First-principles data

HSE06 gives Pb2 S1 Te1 (P4/mmm, no. 123) (remark: doubtful: it includes the strain energy of another functional's geometry) an energy of mixing from PbTe and PbS in the Fm-3m structure of 92.98 meV/atom.